DFT results

Formula  Space group  Case  Functional  Remark  Result
La2YSn  P4/mmm  -  HSE06  -  density of states within about 0.4 eV of the Fermi energy 0.990 states/eV per atom; isotropic shear modulus μ (Hill approximation) 28.09 GPa; polycrystalline Young's modulus (Hill) 69.94 GPa; single-crystal elastic constant C11 75.94 GPa; single-crystal elastic constant C12 22.25 GPa; single-crystal elastic constant C13 34.90 GPa
ordered Hf$_{0.5}$Ti$_{4.5}$Ge$_{3}$  P312, No. 149  neutral Hf-on-Ti antisite (site 1 of 4), 32-atom cell  optPBE-vdW  -  density of states within about 0.4 eV of the Fermi energy 0.760 states/eV per atom
Ca5InSi2  Fmmm  neutral Si interstitial, 32-atom cell  HSE06  -  density of states within about 0.4 eV of the Fermi energy 0.412 states/eV per atom
Ti3RuPd4  P4/mmm  neutral Ti-on-Ru antisite, 32-atom cell  PBEsol  -  density of states within about 0.4 eV of the Fermi energy 0.712 states/eV per atom
Au1 Ga1 Sn1 Zr1  Pmmm, No. 47  -  r²SCAN  -  density of states within about 0.4 eV of the Fermi energy 0.415 states/eV per atom
Cu2 Ga2 Sc1 Y1  P$\bar{3}$m1, No. 164  Pb dopant on a Ga site, 1 in 12  HSE03  -  density of states within about 0.4 eV of the Fermi energy 0.421 states/eV per atom
La2Au7Al3  P2/m  -  HSE06  -  density of states within about 0.4 eV of the Fermi energy 0.379 states/eV per atom
Ag2CuSnSe4  I-4  Fe substituting for Cu, 1 in 4  r²SCAN  -  density of states within about 0.4 eV of the Fermi energy 0.441 states/eV per atom; spin polarisation near the Fermi level 3.70 %; net μ$_{spin}$ per cell 4.306 μB; highest spin moment of any atom 3.611 μB
Mo2C  Pnnm  neutral C vacancy, 24-atom cell  HSE06  doubtful: the average over energy may be far from the value at the Fermi level itself, and can even change the other way  density of states within about 0.4 eV of the Fermi energy 0.454 states/eV per atom
L12 NbRh$_{3}$  -  Na dopant on a Nb site, 25% Na  MS-B86bl  -  density of states within about 0.4 eV of the Fermi energy 0.798 states/eV per atom
In10Sn4Bi  I4/m  -  r2SCAN+SOC  -  density of states within about 0.4 eV of the Fermi energy 0.395 states/eV per atom
Co4 Ta1 Zr1  F$\bar{4}$3m, No. 216  -  MS0  -  density of states within about 0.4 eV of the Fermi energy 0.807 states/eV per atom; spin polarisation near the Fermi level 34.22 %; highest spin moment of any atom 1.210 μB
BaPtGe  P213  -  r²SCAN  -  density of states within about 0.4 eV of the Fermi energy 0.274 states/eV per atom
Nb1 Se8 Ta2 W1  Pmm2, No. 25  -  HSE06  -  density of states within about 0.4 eV of the Fermi energy 0.407 states/eV per atom
Pd1 Sc6 Si2  P31m, No. 157  neutral vacancy on the Sc sublattice (11-fold site), 27-atom cell  PBEsol  -  density of states within about 0.4 eV of the Fermi energy 1.140 states/eV per atom
AgCu2Al  P4mm  neutral Cu vacancy (9-fold site), 32-atom cell  LDA  -  density of states within about 0.4 eV of the Fermi energy 0.273 states/eV per atom